rSCAN predicts that cubic TiP (Fm-3m) has a cell volume per atom of 15 Å³/atom. HSE06 gives monoclinic Pb3ZnSTe2Se (Pm) ([001] axis strained uniaxially by -2.4%) a cell volume per atom of 31 Å³/atom.